Simulation summary

Measurements on Pd (Fm-3m) find a plasma energy of 6.5 eV (crystalline, Drude fit). When Pd (Fm-3m) is calculated with PW91, the Drude plasma energy ħω_p averaged over directions is 7.017 eV and the bulk resistivity × MFP, directional mean is 4.357 10⁻¹⁶ Ω m².